Simulation summary

Within HSE06 hybrid DFT, a (110)-oriented surface of Cs$_{3}$BiO$_{3}$ (space group #198) (outermost layer O, subsurface CsO$_{2}$, from the bulk band edges) is found to have a CBM depth below vacuum of 0.37 eV.